Relaxed structures from a DFT study of a Si vacancy near the interface of HfSiO4 on Si(001)

They can include metastable forms and reference structures, such as a clean host or a free molecule. Learned potentials proposed many of the starting structures, and made any amorphous part.

A periodic cell (H8Hf38O176Si245), relaxed in HSE06:
467
Lattice="10.8885 10.8885 0 -10.8885 10.8885 0 -1.2979 0.0441 32.6726" pbc="T T T"
O 1.193 3.916 0.123
O 3.597 6.807 0.113
O 1.209 14.845 0.123
O 3.598 17.728 0.12
O -1.654 12.306 0.192
O 9.256 12.312 0.194
Si 0.248 5.206 0.503
Si 4.823 5.759 0.466
Si 5.626 10.243 0.483
Si -5.269 10.258 0.485
Si 0.254 16.128 0.502
Si 4.823 16.681 0.479
Si -3.468 8.671 0.679
Si 7.436 8.662 0.676
Si -0.539 11.236 0.729
Si 10.359 11.231 0.736
Si -2.786 13.392 0.656
Si 8.115 13.386 0.663
Si 2.275 2.871 0.799
Si 2.545 7.902 0.761
Si 2.304 13.826 0.816
Si 2.549 18.834 0.756
Si -1.56 15.078 1.746
Si -1.561 4.174 1.779
Si -4.446 6.892 1.843
Si 6.448 6.87 1.81
Si -4.409 12.135 1.805
Si 6.48 12.139 1.791
Si 3.839 4.138 1.948
Si -7.047 9.541 1.897
Si 3.833 9.517 1.873
Si -1.699 9.575 1.928
Si 9.193 9.583 1.939
Si 3.838 15.114 1.996
Si 1.042 1.405 2.101
Si 1.116 6.679 2.119
Si 1.059 12.314 2.056
Si 1.107 17.641 2.104
Si -3.003 5.496 3.119
Si -3 16.381 3.105
Si -0.322 8.161 3.244
Si 2.471 10.886 3.246
Si -5.709 13.564 3.207
Si 5.188 13.594 3.177
Si -0.319 2.828 3.345
Si 5.097 8.125 3.291
Si -5.762 8.182 3.336
Si -8.418 10.885 3.292
Si -3.023 10.937 3.317
Si 7.837 10.918 3.316
Si -0.28 13.762 3.295
Si -0.316 19.084 3.284
Si 2.489 5.348 3.472
Si 2.52 16.426 3.49
Si -4.315 14.972 4.511
Si 6.545 15.002 4.52
Si -1.678 6.802 4.587
Si 1.09 9.518 4.579
Si 6.457 9.524 4.617
Si -1.623 12.334 4.602
Si 3.8 12.287 4.586
Si 9.194 12.32 4.648
Si -1.706 17.715 4.58
Si 3.81 6.794 4.72
Si -4.365 9.543 4.661
Si -7.084 12.255 4.657
Si 1.091 15.032 4.704
Si 1.086 20.442 4.657
Si 1.083 3.978 4.816
Si -7.073 6.976 4.844
Si -0.251 10.927 5.92
Si -2.937 13.703 5.944
Si -5.675 5.475 5.969
Si -0.309 5.457 5.989
Si 7.79 8.136 5.95
Si -2.99 8.171 5.979
Si 2.42 8.182 5.996
Si 5.122 10.914 5.966
Si 10.553 10.899 5.976
Si -5.681 10.951 6.019
Si 2.449 13.624 5.989
Si 7.841 13.672 5.976
Si -5.7 16.263 5.958
Si -0.282 16.438 5.976
Si -8.419 8.431 6.216
Si -8.491 13.389 6.193
Si -1.668 4.1 7.343
Si 1.062 6.812 7.328
Si 9.146 9.523 7.254
Si -1.599 9.553 7.283
Si 3.775 9.556 7.343
Si -4.265 12.323 7.279
Si 1.089 12.258 7.334
Si 6.479 12.291 7.306
Si -7.077 14.905 7.322
Si -1.606 15.048 7.338
Si 3.814 15.018 7.304
Si -4.4 17.653 7.346
Si 1.064 17.81 7.345
Si -4.338 6.829 7.354
Si -9.906 11.93 7.647
Si -7.006 9.904 7.668
Si 2.442 5.422 8.635
Si -2.956 10.909 8.639
Si 7.834 10.908 8.639
Si -5.664 13.59 8.65
Si 2.444 16.406 8.636
Si -0.356 19.14 8.642
Si -0.339 2.693 8.707
Si -2.997 5.465 8.733
Si -5.682 8.238 8.713
Si -0.27 8.192 8.67
Si 5.128 8.162 8.684
Si 2.431 10.911 8.717
Si -0.261 13.649 8.68
Si 5.149 13.66 8.671
Si -2.999 16.349 8.708
Si -9.92 9.859 9.717
Si -6.979 11.952 9.69
Si -1.776 1.407 10.044
Si 1.117 4.033 9.987
Si -1.591 6.818 10.041
Si 3.759 6.789 10.027
Si -7.127 6.902 10.009
Si 6.505 9.543 10.02
Si -1.636 12.27 10.017
Si 3.811 12.302 10.027
Si 1.118 15.032 10.004
Si -1.657 17.761 10.036
Si -4.42 4.136 10.061
Si -4.242 9.52 10.052
Si 1.076 9.523 10.054
Si -4.361 14.963 10.056
Si -8.515 8.394 11.203
Si -8.352 13.436 11.15
Si -0.217 5.435 11.349
Si -11.269 10.924 11.319
Si -5.647 10.902 11.318
Si -0.25 16.411 11.331
Si -3.109 2.741 11.43
Si -5.78 5.532 11.389
Si -2.931 8.156 11.433
Si 2.425 8.15 11.418
Si -0.296 10.898 11.371
Si 5.162 10.929 11.371
Si -3.005 13.597 11.403
Si 2.491 13.693 11.375
Si -5.754 16.325 11.374
Si -3.04 19.073 11.404
Si -1.649 4.116 12.64
Si -7.056 9.586 12.633
Si -9.789 12.243 12.551
Si 1.112 12.282 12.617
Si -1.621 15.03 12.634
Si -4.385 6.841 12.746
Si 3.824 9.551 12.7
Si -7.069 14.879 12.681
Si -4.417 17.699 12.739
Si 1.075 17.823 12.676
Si 1.08 6.774 12.797
Si -1.621 9.552 12.795
Si -4.383 12.246 12.795
Si 6.449 12.255 12.837
Si 3.823 15.046 12.802
Si -1.685 20.448 12.752
Si -0.216 2.749 13.869
Si -8.443 10.935 13.946
Si -0.227 13.663 13.903
Si -3.031 5.407 14.025
Si 2.447 10.936 13.985
Si -3.032 16.294 14.009
Si 2.491 5.398 14.11
Si -0.295 8.157 14.148
Si 5.163 8.236 14.115
Si -5.735 8.265 14.083
Si 2.452 16.449 14.108
Si -0.328 19.083 14.102
Si -3.042 10.854 14.169
Si 7.833 10.871 14.172
Si -5.733 13.617 14.184
Si 5.132 13.657 14.228
Si -1.569 1.443 15.235
Si -1.587 12.341 15.241
Si -9.731 9.563 15.336
Si 1.059 4.028 15.365
Si -1.797 6.83 15.412
Si 1.16 9.561 15.371
Si 1.066 14.979 15.351
Si -1.799 17.727 15.383
Si -4.277 4.074 15.55
Si 3.854 6.836 15.486
Si -7.032 6.895 15.493
Si -7.224 12.273 15.459
Si 3.663 12.283 15.487
Si -4.283 14.956 15.522
Si -4.379 9.497 15.643
Si 6.519 9.488 15.651
Si -0.488 5.299 16.543
Si -11.017 11.072 16.535
Si -0.137 11.093 16.54
Si -0.502 16.205 16.535
Si -5.269 5.884 16.661
Si -5.257 16.758 16.661
Si -2.513 2.958 16.76
Si -8.155 8.538 16.784
Si 2.74 8.511 16.786
Si -6.002 10.797 16.793
Si 4.891 10.787 16.797
Si -8.887 13.323 16.843
Si 2 13.359 16.839
Si -2.529 13.854 16.758
Si -3.567 7.55 16.86
Si -3.558 18.432 16.858
O -1.504 4.187 17.196
O -1.524 15.092 17.179
O -9.989 12.144 17.29
O 0.878 12.193 17.272
O 3.849 9.628 17.483
O -7.054 9.654 17.49
O 0.322 6.163 17.65
H -0.902 10.363 17.579
O 0.296 17.073 17.647
H -0.893 21.211 17.561
H -5.674 5.532 18.044
H -5.642 16.391 18.046
O -2.663 2.048 18.074
O -5.546 11.704 18.088
O 5.351 11.688 18.094
O -2.675 12.958 18.082
O -8.819 8.212 18.242
O 2.083 8.193 18.249
O -8.547 13.848 18.333
O 2.337 13.869 18.336
O -3.263 7.546 18.473
O -3.249 18.421 18.469
Hf 0.589 7.162 19.277
Hf 0.585 18.057 19.277
O -7.736 11.541 19.61
O 3.152 11.54 19.599
Si -6.105 11.894 19.588
Si 4.784 11.891 19.589
O -0.969 8.56 19.749
O -11.212 11.34 19.814
O -0.323 11.343 19.811
O -0.972 19.451 19.755
Hf -2.056 1.727 19.94
Hf -7.693 9.425 19.869
Hf 3.199 9.422 19.873
Hf -2.056 12.621 19.94
O -1.079 5.89 19.992
O -6.738 7.741 20.048
Hf -9.365 13.001 19.977
Hf 1.525 13.005 19.974
O -1.076 16.779 19.999
O -0.116 3.264 20.144
O 4.152 7.739 20.059
O -0.116 14.154 20.147
O -5.801 13.343 20.21
O 5.086 13.342 20.206
O -6.547 15.946 20.249
O 4.345 15.948 20.246
O 1.951 6.261 20.301
Hf -2.648 7.299 20.343
O -9.617 9.224 20.305
O 1.273 9.227 20.297
O -3.389 11.292 20.293
O 7.496 11.291 20.296
O 1.954 17.149 20.287
Hf -2.647 18.185 20.345
O -2.56 3.642 20.432
O -2.559 14.535 20.442
Si -0.227 9.847 20.478
O -5.689 10.547 20.457
O 5.195 10.547 20.465
Si -0.227 20.735 20.484
Si -1.175 4.395 20.707
Si 3.517 6.383 20.717
Si -1.172 15.286 20.715
Si 3.519 17.274 20.708
Si -6.637 14.517 20.998
Si 4.253 14.518 20.995
O -8.177 14.072 21.074
O 2.713 14.073 21.074
O -3.298 8.994 21.254
O 7.586 8.992 21.254
Si -4.27 10.371 21.428
Si 6.617 10.37 21.432
O -3.832 6.236 21.651
O -3.833 17.124 21.653
O -9.504 11.845 21.876
O 1.384 11.847 21.873
O -7.721 9.77 22.04
O 3.165 9.77 22.039
O -0.612 9.906 22.039
O -0.614 20.795 22.044
O -1.561 1.656 22.096
O -1.561 12.544 22.097
O -0.933 4.743 22.28
O -7.27 6.612 22.284
O 3.62 6.606 22.293
O -1.598 7.369 22.331
O -0.927 15.632 22.287
O -1.599 18.257 22.333
O -5.981 14.768 22.492
O 4.908 14.77 22.49
O -5.152 9.252 22.597
O 5.736 9.253 22.602
O -3.973 11.458 22.646
O 6.915 11.459 22.648
Si -8.23 11.188 22.704
Si 2.657 11.189 22.702
O -7.072 12.25 22.93
O 3.814 12.251 22.931
Si -2.869 12.556 23.115
Si 8.02 12.558 23.114
Si -1.229 6.046 23.204
Hf -3.542 8.011 23.18
Si -1.228 16.936 23.209
Hf -3.543 18.897 23.18
Hf -4.327 5.043 23.321
Hf -6.757 8.205 23.328
Hf 4.132 8.203 23.331
Hf -11.078 11.28 23.3
Hf -0.191 11.279 23.297
Hf -4.327 15.93 23.322
O -3.544 3.112 23.359
O -3.546 13.998 23.361
O -5.151 6.969 23.881
O 5.737 6.968 23.884
O -2.635 5.909 24.041
O -8.798 7.989 24.034
O 2.088 7.99 24.029
O -2.636 16.796 24.043
O -9.051 10.895 24.083
O 1.835 10.894 24.08
O 0.045 6.193 24.16
Hf -6.324 13.579 24.201
Hf 4.558 13.583 24.2
O 0.043 17.086 24.168
O -1.983 11.88 24.343
O 8.905 11.882 24.342
O -3.032 9.13 24.657
O 7.856 9.128 24.656
Si 1.335 6.822 24.881
O -0.242 10.031 24.946
Si 1.335 17.712 24.887
O -0.242 20.921 24.947
O -5.223 12.208 25.025
O 5.66 12.215 25.027
O -5.262 4.387 25.165
O 2.423 5.667 25.229
O -6.927 9.213 25.183
O 3.956 9.212 25.188
O -5.26 15.274 25.164
O 2.419 16.554 25.238
O -7.879 14.017 25.334
O 3.008 14.018 25.34
Hf -9.157 9.441 25.721
Hf 1.729 9.44 25.716
Hf -2.032 10.318 25.799
Hf 8.855 10.319 25.796
Si 2.523 4.393 26.221
O 0.944 7.689 26.188
Si 2.521 15.28 26.23
O 0.945 18.58 26.193
Si -4.981 11.991 26.584
Si 5.898 11.994 26.585
Si -6.38 9.279 26.712
Si 4.505 9.283 26.716
O -3.448 11.565 26.922
O 7.427 11.553 26.92
O -1.076 1.173 26.969
O 1.074 4.27 26.955
O -1.064 12.059 26.977
O 1.074 15.151 26.965
O -5.266 8.166 27.089
O 5.634 8.185 27.09
O -5.833 10.739 27.085
O 5.028 10.754 27.088
Hf -5.183 4.43 27.216
O -9.703 10.647 27.202
O 1.205 10.658 27.191
Hf -5.177 15.315 27.215
O -5.257 13.389 27.309
O 5.638 13.392 27.316
O -1.913 9.178 27.418
O -1.91 20.069 27.416
O -7.746 9.125 27.544
O -7.297 15.501 27.453
O 3.591 15.501 27.461
O 3.145 9.11 27.554
O -3.269 4.723 27.751
Si -10.695 11.664 27.831
Si 0.206 11.659 27.837
O -3.263 15.605 27.755
O -9.774 12.899 28.416
O 1.114 12.895 28.442
Si -5.106 7.652 28.642
Si 5.79 7.65 28.636
O -5.71 6.142 28.671
Hf -2.482 11.977 28.686
Hf 8.394 11.979 28.682
O -5.706 17.03 28.652
Hf 0.589 4.093 28.795
Hf 0.593 14.979 28.808
O -1.33 3.206 28.888
Si -2.418 8.889 28.916
O -1.325 14.091 28.901
Si -2.418 19.778 28.912
Si -2.251 4.593 28.998
O -3.521 7.69 29.005
Si -2.247 15.479 29.005
O -3.513 18.573 29
O -0.932 5.6 29.089
O -7.368 11.727 29.092
O 3.499 11.717 29.126
O -0.928 16.486 29.096
O -11.489 11.187 29.196
O -0.586 11.163 29.195
O -3.044 10.264 29.481
O 7.839 10.262 29.477
O 4.899 8.549 29.616
O -5.999 8.562 29.611
Si -8.597 12.579 29.595
Si 2.278 12.577 29.636
O -5.638 14.698 29.569
O 5.248 14.695 29.585
Hf 3.676 5.034 29.723
O 1.605 5.709 29.668
Hf -7.549 9.779 29.706
Hf 3.347 9.762 29.709
Hf 3.679 15.924 29.741
O 1.611 16.601 29.672
O -1.097 8.493 29.843
O -3.715 12.959 29.79
O 7.173 12.96 29.799
O -1.095 19.391 29.838
O -8.492 14.192 29.899
O 2.395 14.194 29.919
O -9.287 8.786 29.953
O 1.604 8.79 29.971
O -3.167 4.544 30.342
O -3.168 15.429 30.346
Hf 0.155 7 30.438
Si -4.339 14.277 30.445
Hf 0.169 17.903 30.43
Si -4.336 3.392 30.453
O -9.33 11.56 30.629
O 1.531 11.586 30.683
Hf -10.713 10.103 30.764
Hf 0.177 10.097 30.779
O 3.953 5.363 31.618
O 3.846 10.249 31.606
O -7.049 10.262 31.607
O 3.956 16.272 31.635
O -0.949 6.075 31.77
O -0.942 16.999 31.771
H -4.347 8.299 31.986
H 6.572 8.316 31.98
O -4.768 14.062 31.979
O 6.139 14.074 31.991
O 0.392 8.399 32.098
O -11.927 10.785 32.095
O -1.065 10.768 32.087
O 0.409 19.32 32.084
H -9.221 13.096 32.374
H 1.775 13.217 32.408

A periodic cell (H8Hf38O176Si245, charge -1, net moment 1 μB), relaxed in HSE06:
467
Lattice="10.8885 10.8885 0 -10.8885 10.8885 0 -1.2979 0.0441 32.6726" pbc="T T T"
O 1.161 3.952 0.122
O 3.583 6.827 0.101
O 1.211 14.848 0.116
O 3.572 17.745 0.103
O -1.647 12.332 0.174
O 9.238 12.342 0.189
Si 0.22 5.248 0.489
Si 4.813 5.782 0.453
Si -5.288 10.273 0.501
Si 5.609 10.265 0.47
Si 0.255 16.13 0.508
Si 4.796 16.706 0.5
Si 2.542 7.938 0.744
Si -3.5 8.685 0.714
Si 7.417 8.683 0.655
Si -0.568 11.24 0.741
Si 10.343 11.259 0.728
Si -2.79 13.401 0.653
Si 8.09 13.412 0.653
Si 2.25 2.903 0.783
Si 2.298 13.843 0.844
Si 2.533 18.851 0.766
Si -1.567 15.087 1.747
Si -1.599 4.219 1.752
Si 6.441 6.889 1.8
Si -4.412 12.151 1.803
Si 6.453 12.162 1.773
Si 3.833 4.162 1.918
Si -4.499 6.931 1.893
Si 3.834 9.537 1.875
Si -7.07 9.561 1.909
Si 9.176 9.597 1.914
Si -1.763 9.616 1.981
Si 3.812 15.149 2.033
Si 1.029 1.43 2.091
Si 1.081 6.757 2.076
Si 1.044 12.315 2.056
Si 1.101 17.644 2.109
Si -3.033 5.524 3.125
Si -3.009 16.396 3.098
Si 2.462 10.897 3.25
Si -5.71 13.586 3.177
Si 5.176 13.613 3.182
Si -0.34 2.879 3.299
Si -0.354 8.198 3.253
Si 5.116 8.158 3.294
Si -8.435 10.911 3.298
Si 7.823 10.944 3.284
Si -0.307 13.752 3.298
Si -0.338 19.089 3.257
Si 2.491 5.451 3.386
Si -5.818 8.222 3.399
Si -3.116 10.943 3.393
Si 2.5 16.461 3.54
Si -4.326 14.987 4.499
Si 6.531 15.02 4.531
Si -1.728 6.852 4.593
Si 1.075 9.537 4.585
Si 6.49 9.544 4.624
Si -7.06 12.28 4.63
Si -1.667 12.341 4.618
Si 3.8 12.29 4.59
Si 9.177 12.352 4.596
Si -1.708 17.719 4.572
Si 1.068 20.424 4.63
Si 1.06 4.135 4.681
Si 3.815 6.833 4.705
Si 1.073 15.016 4.703
Si -4.532 9.625 4.801
Si -7.134 7.038 4.928
Si -0.28 10.934 5.927
Si 10.568 10.951 5.886
Si -5.677 16.317 5.944
Si 2.429 2.733 5.952
Si -5.703 5.488 5.972
Si -0.329 5.51 5.966
Si -3.061 8.207 5.987
Si 2.419 8.205 5.993
Si 7.855 8.179 5.968
Si 5.139 10.923 5.965
Si 2.44 13.615 5.992
Si -3.007 13.682 5.962
Si 7.853 13.688 5.969
Si -0.332 16.385 5.967
Si -8.525 8.475 6.322
Si -5.966 10.934 6.253
Si -1.594 4.068 7.331
Si 1.056 6.837 7.322
Si -1.636 9.56 7.287
Si 3.787 9.565 7.342
Si 9.254 9.552 7.271
Si -9.718 12.137 7.26
Si -4.37 12.304 7.279
Si 1.075 12.253 7.337
Si 6.515 12.284 7.303
Si -7.062 14.967 7.29
Si -1.654 15.015 7.339
Si 3.819 14.997 7.307
Si -4.363 17.689 7.339
Si 1.017 17.734 7.319
Si -4.322 6.781 7.367
Si -8.144 10.503 8.092
Si -0.199 2.65 8.643
Si 2.452 5.454 8.623
Si -3.006 10.922 8.624
Si 7.888 10.899 8.628
Si 2.426 16.365 8.628
Si -2.947 5.417 8.719
Si -5.679 8.132 8.725
Si -0.286 8.204 8.664
Si 5.152 8.176 8.681
Si 2.432 10.909 8.715
Si -5.706 13.624 8.666
Si -0.286 13.633 8.682
Si 5.171 13.639 8.666
Si -3.009 16.344 8.719
Si -0.316 19.075 8.679
Si -9.665 9.521 9.836
Si -7.067 12.081 9.783
Si -1.626 1.338 9.992
Si 1.142 4.056 9.981
Si -7.103 6.796 10.024
Si -1.603 6.824 10.034
Si 3.776 6.806 10.024
Si -4.314 9.535 10.014
Si 6.547 9.542 10.015
Si -1.668 12.255 10.013
Si 3.828 12.286 10.025
Si 1.11 14.999 10.009
Si -1.653 17.731 10.045
Si -4.35 4.07 10.053
Si 1.071 9.523 10.051
Si -4.383 14.974 10.057
Si -11.093 10.84 11.248
Si -8.341 13.529 11.236
Si -0.215 5.443 11.334
Si -5.705 10.906 11.312
Si -3 2.67 11.389
Si -5.724 5.448 11.386
Si -8.46 8.167 11.366
Si -2.972 8.165 11.401
Si 2.432 8.156 11.413
Si -0.311 10.89 11.364
Si 5.192 10.916 11.363
Si -3.035 13.583 11.401
Si 2.497 13.665 11.374
Si -5.743 16.35 11.39
Si -0.252 16.369 11.35
Si -3.005 19.069 11.412
Si -1.617 4.095 12.629
Si -9.754 12.232 12.559
Si 1.11 12.26 12.614
Si -1.635 14.995 12.638
Si -4.376 6.817 12.735
Si -7.039 9.537 12.662
Si 3.843 9.546 12.695
Si -7.051 14.927 12.731
Si -4.394 17.71 12.75
Si -1.591 20.434 12.716
Si 1.091 6.771 12.788
Si -1.638 9.537 12.781
Si -4.405 12.217 12.794
Si 6.515 12.223 12.812
Si 3.852 14.992 12.807
Si 1.091 17.689 12.775
Si -0.198 2.724 13.871
Si -0.228 13.636 13.906
Si -3.01 5.385 14.008
Si -8.421 10.91 13.955
Si 2.457 10.922 13.979
Si -3.024 16.282 14.017
Si 2.498 5.419 14.136
Si -0.296 8.146 14.131
Si -5.709 8.233 14.103
Si 5.176 8.235 14.122
Si 7.893 10.837 14.149
Si -0.3 19.047 14.118
Si -3.042 10.842 14.171
Si -5.723 13.61 14.197
Si 5.178 13.612 14.214
Si 2.486 16.357 14.165
Si -1.551 1.428 15.241
Si -9.714 9.545 15.347
Si -1.578 12.316 15.253
Si 1.076 4.012 15.366
Si -1.781 6.807 15.402
Si 1.17 9.541 15.359
Si 1.072 14.921 15.379
Si -1.783 17.707 15.396
Si -4.256 4.056 15.536
Si 3.868 6.839 15.501
Si -7.013 6.862 15.513
Si -7.207 12.253 15.466
Si 3.687 12.258 15.48
Si -4.272 14.944 15.531
Si 6.551 9.479 15.646
Si -4.359 9.473 15.656
Si -0.474 5.28 16.541
Si -10.998 11.06 16.545
Si -0.122 11.062 16.545
Si -0.486 16.179 16.546
Si -5.243 5.857 16.669
Si -5.245 16.748 16.669
Si -2.501 2.945 16.756
Si -8.138 8.517 16.79
Si 2.755 8.506 16.787
Si -5.985 10.777 16.8
Si 4.914 10.773 16.797
Si -8.869 13.309 16.845
Si 2.015 13.317 16.847
Si -2.52 13.839 16.762
Si -3.545 7.527 16.862
Si -3.545 18.418 16.859
O -1.492 4.172 17.2
O -1.512 15.073 17.196
O -9.973 12.133 17.308
O 0.908 12.139 17.294
O -7.04 9.636 17.506
O 3.866 9.619 17.492
H -0.883 10.322 17.581
H -0.879 21.204 17.572
O 0.329 6.151 17.652
O 0.312 17.049 17.659
O -2.661 2.042 18.076
H -5.629 5.491 18.054
O -5.533 11.689 18.095
O 5.359 11.683 18.096
O -2.674 12.944 18.088
H -5.63 16.388 18.056
O -8.805 8.195 18.252
O 2.089 8.195 18.252
O -8.531 13.843 18.335
O 2.35 13.843 18.34
O -3.242 7.524 18.477
O -3.242 18.415 18.475
Hf 0.594 7.156 19.273
Hf 0.593 18.047 19.28
O -7.729 11.532 19.611
O 3.159 11.531 19.606
Si -6.098 11.885 19.59
Si 4.79 11.885 19.59
O -0.962 8.552 19.756
O -11.208 11.334 19.815
O -0.32 11.336 19.816
O -0.964 19.442 19.758
Hf -2.051 1.723 19.937
Hf -7.686 9.414 19.861
Hf 3.203 9.414 19.862
Hf -2.052 12.614 19.941
O -1.07 5.883 19.998
Hf -9.361 12.989 19.966
Hf 1.527 12.991 19.973
O -1.072 16.772 20.004
O -0.11 3.257 20.145
O -6.733 7.732 20.064
O 4.157 7.733 20.068
O -0.111 14.147 20.149
O -5.797 13.336 20.211
O 5.089 13.335 20.212
O 1.954 6.257 20.301
Hf -2.641 7.289 20.348
O -9.61 9.222 20.304
O 1.28 9.224 20.301
O -3.383 11.284 20.298
O 7.503 11.286 20.297
O -6.546 15.941 20.253
O 4.345 15.94 20.255
O 1.956 17.143 20.302
Hf -2.642 18.18 20.346
O -2.553 3.637 20.433
O -2.554 14.528 20.445
Si -0.221 9.84 20.482
O -5.684 10.539 20.463
O 5.203 10.54 20.465
Si -0.221 20.729 20.484
Si -1.167 4.388 20.71
Si 3.519 6.378 20.721
Si -1.167 15.278 20.718
Si 3.521 17.266 20.722
Si -6.637 14.508 20.997
Si 4.253 14.508 21
O -8.176 14.061 21.071
O 2.714 14.062 21.076
O -3.296 8.986 21.257
O 7.593 8.988 21.256
Si -4.265 10.365 21.432
Si 6.623 10.366 21.432
O -3.83 6.229 21.659
O -3.832 17.12 21.655
O -9.502 11.838 21.873
O 1.385 11.839 21.874
O -7.717 9.765 22.043
O 3.171 9.767 22.041
O -0.609 9.899 22.043
O -0.61 20.788 22.044
O -1.557 1.651 22.096
O -1.557 12.54 22.099
O -0.929 4.735 22.284
O -7.267 6.602 22.298
O 3.618 6.6 22.298
O -1.596 7.362 22.336
O -0.923 15.626 22.29
O -1.597 18.251 22.338
O -5.982 14.762 22.492
O 4.907 14.762 22.497
O -5.147 9.248 22.603
O 5.741 9.249 22.601
O -3.97 11.454 22.649
O 6.917 11.457 22.648
Si -8.229 11.183 22.703
Si 2.659 11.184 22.703
O -7.073 12.247 22.931
O 3.81 12.251 22.936
Si -2.866 12.555 23.115
Si 8.023 12.557 23.113
Si -1.227 6.038 23.208
Hf -3.54 8.005 23.184
Si -1.228 16.929 23.211
Hf -3.541 18.893 23.181
Hf -4.328 5.037 23.329
Hf -6.756 8.204 23.331
Hf 4.132 8.204 23.327
Hf -11.076 11.277 23.298
Hf -0.189 11.275 23.299
Hf -4.329 15.926 23.321
O -3.537 3.113 23.359
O -3.543 13.997 23.359
O -5.148 6.967 23.888
O 5.738 6.966 23.883
O -2.632 5.901 24.047
O -8.799 7.991 24.036
O 2.09 7.995 24.032
O -2.636 16.788 24.045
O -9.051 10.894 24.083
O 1.834 10.892 24.081
O 0.049 6.19 24.161
Hf -6.332 13.579 24.201
Hf 4.544 13.587 24.209
O 0.041 17.084 24.173
O -1.982 11.882 24.343
O 8.906 11.882 24.341
O -3.028 9.13 24.657
O 7.857 9.126 24.657
Si 1.335 6.826 24.881
Si 1.332 17.715 24.889
O -0.245 20.921 24.946
O -0.244 10.032 24.95
O -5.232 12.207 25.026
O 5.651 12.217 25.027
O -5.272 4.385 25.169
O 2.426 5.674 25.228
O -6.926 9.215 25.183
O 3.964 9.224 25.175
O -5.263 15.272 25.162
O 2.416 16.558 25.239
O -7.89 14.021 25.329
O 2.994 14.021 25.349
Hf -9.156 9.444 25.726
Hf 1.729 9.445 25.72
Hf -2.034 10.324 25.8
Hf 8.854 10.32 25.795
Si 2.518 4.398 26.217
O 0.939 7.693 26.187
Si 2.512 15.288 26.238
O 0.941 18.584 26.194
Si -4.986 11.994 26.584
Si 5.892 11.998 26.585
Si -6.387 9.282 26.715
Si 4.505 9.292 26.706
O 1.067 4.28 26.947
O -3.449 11.577 26.916
O 7.42 11.553 26.918
O -1.084 1.182 26.966
O -1.066 12.071 26.972
O 1.063 15.166 26.97
O -5.28 8.163 27.093
O 5.639 8.2 27.079
O -5.828 10.738 27.09
O 5.014 10.764 27.094
Hf -5.199 4.435 27.229
O -9.709 10.663 27.193
O 1.208 10.68 27.184
Hf -5.181 15.318 27.216
O -5.265 13.391 27.307
O 5.631 13.396 27.314
O -1.925 9.183 27.417
O -7.302 15.503 27.447
O -1.909 20.074 27.416
O -7.758 9.138 27.538
O 3.139 9.109 27.532
O 3.581 15.513 27.465
O -3.283 4.736 27.75
Si -10.701 11.675 27.828
Si 0.205 11.675 27.834
O -3.267 15.612 27.753
O -9.782 12.913 28.412
O 1.104 12.912 28.449
Si 5.79 7.659 28.625
O -5.711 17.041 28.633
O -5.727 6.157 28.691
Si -5.12 7.665 28.652
Hf -2.485 11.995 28.682
Hf 8.389 11.985 28.679
Hf 0.581 4.109 28.789
Hf 0.586 14.997 28.815
O -1.338 3.218 28.881
Si -2.43 8.904 28.917
O -1.331 14.104 28.902
Si -2.419 19.785 28.912
Si -2.259 4.604 28.993
O -3.534 7.706 29.011
Si -2.253 15.492 29.007
O -3.515 18.579 28.994
O -0.941 5.611 29.074
O -7.372 11.746 29.088
O 3.466 11.729 29.137
O -0.934 16.499 29.099
O -11.493 11.196 29.191
O -0.593 11.176 29.188
O -3.053 10.283 29.473
O 7.833 10.269 29.471
O -6.009 8.587 29.611
O 4.894 8.556 29.601
Si -8.603 12.595 29.591
O -5.643 14.714 29.561
O 5.239 14.709 29.57
Hf 3.668 5.051 29.714
O 1.599 5.729 29.652
Hf -7.558 9.803 29.724
Hf 3.342 9.77 29.697
Si 2.255 12.596 29.656
O 1.607 16.618 29.678
O -1.109 8.511 29.84
O -3.723 12.977 29.78
O 7.162 12.97 29.784
Hf 3.669 15.941 29.766
O -1.1 19.402 29.843
O 1.589 8.829 29.938
O -8.5 14.209 29.892
O 2.384 14.213 29.93
O -9.292 8.8 29.963
O -3.175 4.551 30.337
O -3.177 15.444 30.345
Si -4.347 3.401 30.441
Hf 0.15 7.026 30.425
Si -4.347 14.291 30.443
Hf 0.169 17.92 30.448
O -9.332 11.57 30.62
O 1.492 11.635 30.715
Hf -10.724 10.118 30.771
Hf 0.162 10.125 30.788
O 3.95 5.4 31.599
O -7.061 10.279 31.615
O 3.819 10.256 31.592
O -0.96 6.105 31.746
O 3.946 16.285 31.658
O -0.942 17.005 31.776
H -4.368 8.292 32.03
H 6.544 8.335 31.957
O -4.778 14.071 31.974
O 6.112 14.08 31.971
O 0.407 8.427 32.066
O -1.107 10.735 32.102
O -11.947 10.823 32.076
O 0.387 19.344 32.093
H -9.261 13.141 32.341
H 1.806 13.239 32.458
